| Crystal | Space group | System | Theory | Remark | Result |
|---|---|---|---|---|---|
| ordered Zr₀.₇₅Ti₀.₂₅As | Pm3̄m | - | r2SCAN meta-GGA | - | site magnetic moment (max.) 1.06 Bohr magnetons; magnetization 0.00 T; unsigned degree of spin polarisation at EF 0.00 %; E(lowest non-FM order) − E(FM) -155 meV per magnetic atom |
| ordered Hf₀.₂₅Ti₀.₇₅N | R3̄m | - | r2SCAN meta-GGA | - | ρ_calc 7.82 g/cc; energy above the lowest-energy combination of other phases 34 meV atom⁻¹; cohesion energy 6.85 eV per atom; electronic DOS g(EF) 0.39 per eV per atom |
| CdIn₂S₃Se(103) surface | Imm2 | - | r2SCAN meta-GGA | - | E_surf 0.49 J m⁻² |
| strontium zirconium oxide (Sr₄Zr₄O₁₁) | Pm | interstitial Zn | r2SCAN meta-GGA | for that concentration alone | binding energy (BE) of one additional Zn atom -3.72 eV |
| Ti2Sn3O10 | Cmm2 | N on O's site | r2SCAN, against HSE06's band edges | - | donor energy level below the bottom of the conduction band 3.30 eV; acceptor ionization energy 1.87 eV; deepest defect transition level, from the nearer of the VBM and CBM 1.72 eV |
| cesium indium oxide (Cs₃InO₃) | P2₁/c | - | r2SCAN meta-GGA | - | atomic volume 25.3 A^3/atom |
| Mg₇O₁₆Re | P1 | - | r2SCAN meta-GGA | - | incompressibility 120 GPa |
| Ba₂O₆TeZn | Fm3̄m | - | HSE06 hybrid DFT | - | electronic dielectric constant 3.96; lowest Γ-point optical vibrational wavenumber 119 1/cm; frequency of the highest optical mode at the Γ point (LO–TO splitting included) 732 1/cm |